First-principles data

When Th2ReAl3 (P63/mmc, hexagonal) (face: (1 0 0), rich: Al) is calculated with r2SCAN+rVV10, the γ_(100) (most stable termination, Al-rich limit) is 1.54 J m-2.